Computed values

Task: estimate the r²SCAN result for an In atom (bonded to 6 O at 2.12 to 2.49 Å) in amorphous InGaZnO$_{4}$ cooled from the melt at 3 K/ps (melt-quench model no. 1, without defects) (remark: such values missed their lab check, which had only other elements; a learned potential made the glass).
Answer: C_Q(¹¹⁵In) -193 MHz and EFG tensor asymmetry 0.89

Q: What does r2SCAN with HSE06 band edges give for Pd$_{Zr}$ in monoclinic O$_{2}$Zr (remark: less sure for a partly filled d or f shell; a charge may not be stable; the host's gap may be too narrow)?
A: The (-/0) CTL above the VBM is 2.48 eV, the (-/0) CTL below the CBM is 2.72 eV, the (2-/-) CTL above the VBM is 2.51 eV and the (2-/-) CTL below the CBM is 2.70 eV.